Calculated properties

HgSbNI2 (Amm2) by rev-vdW-DF2 → me* 0.83 m0
niobium tungsten rhenium selenide NbW2ReSe8 (Pmm2) by GFN1-xTB (tight binding) (remark: doubtful: it relaxed to a cell whose proportions differ from the given one's by over 8%) → me* 1.51 m0
YScAl2N4 (Pmmm) by AM05 → me* 0.21 m0
ordered Sn0.25Si0.75O2 (Pmm2), under uniaxial strain of +2% in the [001] direction by DFT (PBE) → me* 0.32 m0
HfZr2SnS8 (I-4) by DFT (PBEsol) → me* 0.50 m0
B1 magnesium monoxide by DFT-LDA → me* 0.36 m0
CsScPBr (R3m) by DFT (PBE) → me* 0.81 m0
ordered In0.75Ga0.25P (R3m) by PBEsol+D3(BJ) → me* 0.09 m0